Cs2MnO4 [Pnma]
functional: r2SCAN+U
Cs phonon band center: 62 cm^-1
Mn phonon band center: 393 cm^-1
O phonon band center: 386 cm^-1

Ga2SnTe [I-42d], at 300 K
functional: r2SCAN+rVV10
frequency ω at which the normalized cumulative κL of 100 nm grains reaches 50%: 54 cm^-1
frequency ω at which the normalized cumulative κL of 100 nm grains reaches 90%: 98 cm^-1

low-temperature La2O6W, electrons in the conduction band
functional: HSE06
remark: The electrons are so heavy that they may hop rather than move in bands, which the calculation assumes
(S²σ/τ)_max at T = 300 K: 3.9 ×10¹⁰ W/(m K² s)
(S²σ/τ)_max at T = 600 K: 3.7 ×10¹⁰ W/(m K² s)
(S²σ/τ)_max at T = 900 K: 3.6 ×10¹⁰ W/(m K² s)

H6Li2O6Pt [P-3]
functional: r2SCAN+rVV10
highest phonon frequency ω_max: 3632 cm^-1
highest LO phonon frequency at Γ: 3632 cm^-1
phonon band center: 917 cm^-1
Debye temperature from the mean phonon frequency: 1760 K
largest phonon band gap: 2271 cm^-1
energy of zero-point lattice vibrations: 170.6 meV/atom